Calculated properties

r2SCAN+rVV10 run on monoclinic CaCd2Te3 (space group Cc, #9) finished: V/N = 38 A^3/atom
DFT (r2SCAN) run on orthorhombic FeS2 finished: magnetization M = 0.0 μ_B/atom
r2SCAN+U run on monoclinic Cu3MgFe2O8 (space group C2/m, #12) finished: modulus of rigidity = 69 GPa, Young's modulus E = 185 GPa
DFT (r2SCAN) run on hexagonal HfTaBe4 (space group P6/mmm, #191) finished: ΔH_f = -0.2 eV atom⁻¹
DFT (r2SCAN) run on rhombohedral Ti4MoC5 (space group R-3m, #166) finished: V/N = 10 A^3/atom
DFT (r2SCAN) run on tetragonal Be2PbGeP4 (space group I-4, #82), (103)-oriented surface finished: γ_surf = 0.8 J/m2
r2SCAN+rVV10 run on CuIn5S8 (space group F-43m), neutral S vacancy finished: total magnetic moment change ΔM upon vacancy formation = 0.00 Bohr magnetons
DFT (r2SCAN) run on Ti2V2C3 (space group C2/m), (101) surface finished: electron work function = 4.0 eV
vdW-DF3-opt2 run on rhombohedral CaSn2P2 (space group R-3m, #166) finished: area-averaged γ of the equilibrium crystal shape (ECS) = 0.42 J/m2, percentage of total facet area from the dominant form in the equilibrium morphology = 43 %, flatness of the equilibrium crystal habit = 1.85, elongation of the equilibrium crystal shape = 1, sphericity (Wulff construction) = 0.82, E_f of a 5 nm nanoparticle = -0.485 eV atom⁻¹
hybrid DFT (HSE06) run on Ca3Zr2O7 (space group Cmc21) finished: theoretical E_g = 5.7 eV
r2SCAN+rVV10 run on orthorhombic GdBiSe3 (space group Pnma, #62) finished: ΔH_f = -1.3 eV atom⁻¹
DFT (r2SCAN) run on hexagonal Er2Zr3Sn4 (space group P6_3/mcm, #193) finished: bulk modulus K = 89 GPa